We ran HSE12s on Ag5Pt (space group Pmmm) and found that its volume is 17 Å^3/atom.
We ran PBEsol on cubic InBi (indium bismuthide) (space group #216) and found that its highest phonon frequency at q = 0 for the cell used in the calculation is 141.5 1/cm, its Poisson's ratio (Hill) is 0.321, its longitudinal sound speed in the polycrystalline material is 2.792 km s⁻¹, its polycrystalline shear wave velocity is 1.433 km s⁻¹ and its θD from elastic constants is 142.1 K. Experimentally, InBi (B10 tetragonal, P4/nmm) has a Debye temperature of 140 K (calorimetric, low-temperature limit).
We ran PBEsol on tetragonal NiPt₂Fe (space group #123) and found that its magnetic moment is 1.1 μB per atom.
When InGa2SbAs2 (space group Imm2) is calculated with TASK, the effective mass of electrons is 0.04 m₀.